Computed values

Q: What does r2SCAN give for a Ga vacancy with added H near the interface of amorphous HfO2 on amorphous InGaZnO4 (1.0 Å into the amorphous InGaZnO4 from interface 1) (remark: one site in one model; includes a wider rearrangement of the stack; an unsure charge correction; a broken-symmetry spin state; not checked against measurements)?
A: The binding energy relative to interstitial H 5.8 Å into amorphous InGaZnO4, bound positive, Fermi level at the amorphous InGaZnO4 valence band edge is -0.12 eV.